Task: estimate the optB88-vdW//rev-vdW-DF2 result for the reaction Ru(chd)(CO)3* + O* → Ru(CO)3* + cyclo[CH(O)CH2CH2CHCHCH]* on Ru(0001) precovered with 7.5 O per nm² (1.59 nm² cell, chd: 1,3-cyclohexadiene) (remark: the same calculation in rev-vdW-DF2 missed its lab check on clean surfaces' barriers; the barrier may be too high, as the path starts above the reactants' lowest state; only an estimate, as no saddle converged; the clean surface's cell may differ in width; the clean surface's value is doubtful).
Answer: energy of the transition state less that on the clean surface, both relative to the gas 2.61 eV

Q: What does r2SCAN+rVV10//rev-vdW-DF2 give for the reaction Al(CH3)3* → Al(CH3)2* + CH3* on Al/Ni-terminated NiAl(110) precovered with 3.2 CH2CHCH2 per nm² (0.94 nm² cell) (remark: the same calculation in rev-vdW-DF2 missed its lab check on clean surfaces' barriers; the saddle has no imaginary mode on a rigid slab; it binds differently on the clean surface)?
A: The energy of the transition state less that on the clean surface, both relative to the gas is 0.45 eV.

Task: estimate the r2SCAN+rVV10//rev-vdW-DF2 result for the reaction Mo(CO)6* → Mo(CO)5* + CO* on Si-terminated tetragonal MoSi2(112) precovered with 2.4 Cl per nm² (supercell area of 1.65 nm²) (remark: the same calculation in rev-vdW-DF2 missed its lab check on clean surfaces' barriers; it binds differently on the clean surface; the clean surface's cell may differ in width).
Answer: energy of the transition state less that on the clean surface, both relative to the gas -0.16 eV

Task: estimate the r2SCAN+rVV10//rev-vdW-DF2 result for MoO2F2* dissociation to MoO2F* + F* on B/Mo(110) with 23.2 B atoms/nm² (supercell area of 1.12 nm²) (remark: the same calculation in rev-vdW-DF2 missed its lab check on clean surfaces' barriers; it binds differently on the clean surface).
Answer: energy of the transition state less that on the clean surface, both relative to the gas 3.88 eV

Q: What does RPBE//rev-vdW-DF2 give for the surface reaction O2(ad) → 2 O(ad) on Rh(111) with coadsorbed cyclopentadienyl at 1.3 nm⁻² (supercell area of 1.57 nm²) (remark: the clean surface's value is doubtful; the clean surface's cell may differ in width)?
A: The energy of the transition state less that on the clean surface, both relative to the gas is -0.06 eV.

Q: What does optB88-vdW//rev-vdW-DF2 give for the reaction HI* → H* + I* on Al-terminated θ-CuAl2(001) precovered with 13.7 O per nm² (supercell area of 1.46 nm²) (remark: the same calculation in rev-vdW-DF2 missed its lab check on clean surfaces' barriers; the layer has a lower arrangement that the search missed; the barrier may be far too high, as the path may not begin at the reactant's lowest pose; the saddle has no imaginary mode on a rigid slab; the surface itself rearranges; counts from the reactant's rearranged layer; the top may be too high, as its layer is in a higher form than the reactant's; may include a further rebuilding of the surface; the saddle is mainly another motion than the bond's breaking; it binds differently on the clean surface)?
A: The energy of the transition state less that on the clean surface, both relative to the gas is 1.51 eV.

Task: estimate the RPBE//rev-vdW-DF2 result for the reaction Ir(EtCp)(chd)* → Ir(cyclo[C(CHCH3)CHCHCHCH])(chd)* + H* on Ir(211) precovered with 7.7 O per nm² (1.82 nm² cell, chd: 1,3-cyclohexadiene) (remark: DFT didn't follow the whole path; it binds differently on the clean surface; the clean surface's value is doubtful).
Answer: energy of the transition state less that on the clean surface, both relative to the gas 4.38 eV

Task: estimate the RPBE//rev-vdW-DF2 result for the splitting of surface-bound SiCl4 into surface-bound SiCl3 and Cl on the Ni/Si-terminated (111) face of NiSi already carrying 2.6 adsorbed silicon atoms per square nanometer (supercell area of 1.16 nm²) (remark: it binds differently on the clean surface).
Answer: energy of the transition state less that on the clean surface, both relative to the gas 0.06 eV

Task: estimate the rev-vdW-DF2 result for Si3H8* dissociation into SiH3SiHSiH3* and H* on Si-terminated C54 TiSi2(111) with 8.8 Si adatoms per nm² (supercell area of 1.36 nm²) (remark: this method missed its lab check on clean surfaces' barriers; the clean surface was searched harder than the layer; it binds differently on the clean surface; the clean surface's value is doubtful).
Answer: energy of the transition state less that on the clean surface, both relative to the gas 1.02 eV